Calculated properties

| compound | symmetry | system | functional | remark | surface energy per unit area [J/m^2] |
|---|---|---|---|---|---|
| 2H-BaNiO3 | P63/mmc | (11-20) surface, 8.4 Å film | PBEsol | - | 0.94 |
| (11-20) Ti2Mo3 surface | No. 166 | d_slab = 11.0 Å | r2SCAN+SOC | - | 2.52 |
| (001) Zr2InN surface | No. 63 | d_slab = 9.2 Å | HSE06 | doubtful: it includes the strain energy of another functional's geometry | 1.27 |
| (100) orthorhombic BaGeO3 surface | - | d_slab = 6.8 Å | PBEsol | - | 0.59 |
| Hf5Te4 | I4/m | (101) surface, 14.1 Å film | HSEsol | doubtful: it includes the strain energy of another functional's geometry | 1.31 |
| (010) UReB4 surface | No. 65 | d_slab = 9.3 Å | MS1 | doubtful: it includes the strain energy of another functional's geometry | 2.83 |
| MnCu2In | Fm-3m | (110) surface, 4.3 Å film | PET-OMat-S (machine-learned potential) | - | 1.06 |
| (11-20) GeSi6C surface | No. 160 | d_slab = 9.2 Å | r²SCAN | - | 1.35 |
| (110) MgScRhZn surface | No. 216 | d_slab = 6.8 Å | PBEsol | - | 1.35 |
| (100) TiGeO4 surface | No. 119 | d_slab = 9.3 Å | rigid-ion Morse (force field) | - | 1.76 |
| Mg3Y3CuSi2 | P-62m | (10-10) surface, 18.5 Å film | PET-OMAD-S (machine-learned potential) | - | 1.30 |
| (110) Zr2Ti2VN5 surface | No. 107 | d_slab = 8.7 Å | r²SCAN | - | 1.28 |
| (001) K2UO4 surface | No. 139 | d_slab = 13.2 Å | HSEsol | doubtful: it includes the strain energy of another functional's geometry | 0.20 |
| (010) Lu2ZrO5 surface | No. 63 | d_slab = 10.9 Å | PBEsol | - | 1.23 |
| (010) Mn2ZrWO8 surface | No. 65 | d_slab = 3.5 Å | SevenNet-0 (machine-learned potential) | not the ground state | 0.41 |
| (100) Ba2ZnBi2 surface | No. 36 | d_slab = 7.3 Å | HSE06 | doubtful: it includes the strain energy of another functional's geometry | 0.52 |
| (10-10) ScCuIn surface | No. 189 | d_slab = 12.7 Å | MACE-MPA-0 (machine-learned potential) | - | 1.24 |
| (10-10) DyAgPb surface | No. 186 | d_slab = 4.1 Å | r²SCAN | - | 0.94 |
| PtAl4Si | R-3m | (10-10) surface, 6.1 Å film | PBEsol | - | 1.34 |
| LaMnFeSi2 | I-4m2 | (100) surface, 4.0 Å film | PET-OMat-S (machine-learned potential) | - | 1.52 |
| (11-20) Ti2AgCu3 surface | No. 156 | d_slab = 8.1 Å | HSE06 | doubtful: it includes the strain energy of another functional's geometry | 1.17 |
| (11-20) ordered AlAs0.5Sb0.5 surface | No. 156 | d_slab = 4.2 Å | LDA | doubtful: it includes the strain energy of another functional's geometry | 0.60 |
| (010) alpha-OsP4 surface | - | d_slab = 18.7 Å | r²SCAN | - | 1.62 |
| (110) CsCl-type CaPd surface | No. 221 | d_slab = 12.3 Å | PET-OMat-S (machine-learned potential) | - | 0.65 |